{"formula": "ruthenium aluminide", "sg": "Pm-3m, No. 221", "case": "substitutional Cu on the Al sublattice at an anti-phase boundary on (112), R = 1/2[11-1], after in-plane sliding away from the ideal structure", "xc": "DFT-r2SCAN", "Bader charge of Cu at the site nearest the fault plane [e]": -0.36, "d_NN(Cu), site closest to fault plane [angstrom]": 2.464, "Q_Bader(Cu), far from the fault [e]": 0.07, "shortest interatomic distance to Cu at a site far from the fault [angstrom]": 2.562, "relaxation volume far from the fault [Å³]": -1.3}
{"formula": "bare Cu(111) surface", "case": "surface Cu atom (bonded to 9 Cu, and to Si of the adsorbate; level with the adsorbate-free surface's top heavy atom; Cu-Cu 2.48 to 2.55 Å, Cu-adsorbate Si 2.26 Å) beside reacted Si(nPr)Cl3 (split into C3H7Cl2Si (on Cu) and Cl (on Cu)), surface coverage 1.14 nm⁻²", "xc": "r²SCAN on r²SCAN+rVV10 geometries", "remark": "other products may be lower", "Bader atomic charge q(Cu) in the electronic ground state [e]": -0.20, "QTAIM charge of Cu in the presence of the core hole, including the hole's charge [e]": 0.34}
{"formula": "one Cu atom on free-standing graphene with a divacancy whose 4 rim atoms are alternately substituted by N and O", "case": "adsorbed state, relaxed", "xc": "r²SCAN+rVV10", "Cu Bader charge [e]": 0.76, "Hirshfeld spin moment of Cu [Bohr magnetons]": 0.00, "total magnetization [Bohr magnetons]": 0, "nearest-neighbour Cu–N distance [angstrom]": 1.90, "nearest-neighbour Cu–O distance [angstrom]": 2.08}